Calculated properties

At the r²SCAN level, monoclinic Co2 Fe8 Ga1 (space group #12) shows a volume of 11.8 Å³/atom.